We ran r2SCAN+rVV10 on rescaled PBEsol geometries on the open step edge parallel to [11-2] between (111) terraces of platinum (Fm-3m) (unreconstructed, one layer high) (remark: not checked against measurements; run without spin, though a magnetic state lies lower; fitted to a few narrow terraces) and found that its step-step interaction coefficient A (energy per unit length A/w², terrace width w) is 1660 meV Å.

When an In atom (bonded to 5 O at 2.02 to 2.55 Å) in amorphous In-Ga-Zn-O (In:Ga:Zn = 5:1:6) (defect-free, quenched sample 6) is calculated with r²SCAN (remark: such values missed their lab check, which had only other elements; a learned potential made the glass), the indium-115 quadrupolar coupling C_Q is -415 MHz and the η (EFG) is 0.23.

We ran DD-PBE0 on HSE06 geometries on V<sub>Hf</sub>–S<sub>O</sub> in baddeleyite-type hafnium oxide (charge -1, spin 1/2, on the O site with 3 Hf at a mean 2.08 Å, about C1 symmetry) (remark: this charge is never the stable one) and found that its total spin-up minus spin-down population of the Hf atoms is 0.02 electrons, its total spin-up minus spin-down population of the O atoms is 0.36 electrons and its total spin-up minus spin-down population of the S atoms is 0.62 electrons.

When the reaction Ge2H6(g) → Ge2H5* + H* (dissociative adsorption) at facing atoms of two dimer rows (bare Si and bare Si) on Si (001) 2x1 (clean surface) (2.36 nm² cell) is calculated with rev-vdW-DF2//r2SCAN+rVV10 (remark: not checked against measurements; a state with two lone dangling bonds may have a lower, spin-polarized form), the reaction energy relative to the separated reactants is -2.16 eV.

We ran transition-state theory on HSE06-D3(BJ)//r2SCAN+rVV10 on the etch step (*Ge)(*Si)(*SiF)GeF + HF(g) → (*Ge)(*SiF)GeF2 + *SiH (HF breaking the Ge-Si back bond) on F-terminated Si<sub>0.5</sub>Ge<sub>0.5</sub>(100)-(2×1) with one F per dimer atom (at the Ge that starts bonded to F at 1.75, Si at 2.40, Si at 2.47 and Ge at 2.44 Å, whose 2.40 Å bond breaks, 1.22 nm² cell) (remark: r2SCAN+rVV10 missed its lab check on barriers; one random arrangement of the alloy) and found that its log10 of the elementary-step rate per free surface site in s⁻¹ from the gas at p = 1 Torr and T = 25 °C is -21.4, its log10 of the elementary-step rate per free surface site in s⁻¹ from the gas at p = 1 Torr and T = 250 °C is -11.0, its log10 of the elementary-step rate per free surface site in s⁻¹ from the gas at p = 1 Torr and T = 600 °C is -5.4, its base-10 logarithm of the first-order rate constant in s⁻¹ for reaction of the adsorbed reactant at 25 °C is -18.7, its base-10 logarithm of the first-order rate constant in s⁻¹ for reaction of the adsorbed reactant at 250 °C is -5.3 and its base-10 logarithm of the first-order rate constant in s⁻¹ for reaction of the adsorbed reactant at 600 °C is 1.9.

When the aqueous oxidation of the Si-H bond of Si(CH3)3-H (a cluster model of hydrogen-rich SiC or SiCO) by HO2⁻ (3 further explicit waters, etchant at 1 mol/L, multistep oxidation) is calculated with r2SCAN-D4/SMD//B3LYP-D4 (remark: this method missed its lab check; the change with temperature is unreliable), the log10 of the pseudo-first-order Eyring rate constant per bond in s⁻¹ at 80 °C and 1 mol/L etchant is -3.5.

When an O vacancy holding one H (charge 0; as H on metal; the missing O was bonded to 2 Ga and 1 Zn; nearest metals Ga at 1.7 Å, Zn at 2.0 Å, Ga at 2.3 Å, Zn at 3.0 Å and Zn at 3.4 Å) in a-InGaZnO<sub>4</sub> at a low density of 5.24 g/cm³ is calculated with HSE06 on r2SCAN geometries (remark: not checked against measurements; a learned potential made the glass; it may ionize in a larger cell; this form is never the stable one in HSE06), the In, Ga and H hyperfine-induced ESR width (SD of the full spectrum about its centre) is 172.3 mT, the rms width of the whole ESR spectrum from In, Ga and H hyperfine coupling with the dominant nucleus omitted is 41.1 mT and the fractional spin participation ratio in a supercell of approximately 170 atoms is 0.046.

When interstitial nitrogen (N<sub>i</sub>) diffusion in titanium (P6<sub>3</sub>/mmc) (in the fastest direction, within the (001) plane, under 1 bar of N2, as if the solution stayed dilute and no compound formed) is calculated with r2SCAN+rVV10 + harmonic transition-state theory on rescaled r2SCAN geometries and vibrations (remark: the same calculation in r2SCAN missed its lab check on diffusivities; beyond the dilute limit, so only a formal value), the log10 P (permeability in atoms/m/s, T = 100 °C) is 43.8, the log10 P (permeability in atoms/m/s, T = 400 °C) is 32.6 and the log10 P (permeability in atoms/m/s, T = 800 °C) is 27.5.

When the silver–vacancy pair moving on the tantalum sublattice in body-centered cubic tantalum (path: the lowest for long-range travel) is calculated with RPBE, the E<sub>m</sub> is 0.91 eV.

When SiCH3/IrSi(011) (b < a < c setting, Si-terminated) with 12.7 Si/nm² preadsorbed (1.57 nm² cell) is calculated with RPBE//rev-vdW-DF2 (remark: the same calculation in rev-vdW-DF2 missed its lab check on clean surfaces; the surface itself rearranges), the formation energy referenced to gas-phase CH<sub>4</sub>, SiH<sub>4</sub> and H<sub>2</sub> is 0.20 eV and the adsorption energy relative to that on the clean surface (positive = destabilized) is 0.64 eV.

We ran r2SCAN+rVV10//rev-vdW-DF2 on the reaction Ti(N(CH3)2)2Cl2* → Ti(CH3NCH2)(N(CH3)2)Cl2* + H* on Si/Ti-terminated C54-TiSi2(131) (axes a < b < c) (remark: this method puts whole depositions too far uphill) and found that its energy of reaction with all species adsorbed separately is -0.05 eV.

When a vacuum-separated ZrO<sub>2</sub> (101) slab containing 6 cation planes and constructed from the tetragonal structure (space group P42/nmc) (indexed on a 3.6 × 3.6 × 5.2 Å cell, with 2 H2O taken up on each face, doped with 2 N for O and 1 O vacancy per 45 Å² cell, dopants in the second cation layer) is calculated with r2SCAN+rVV10 (remark: not checked against measurements; includes a lasting rearrangement of the host), the energy to dissolve nitrogen, consuming NH<sub>3</sub> and producing H<sub>2</sub>O is 2.645 eV per N.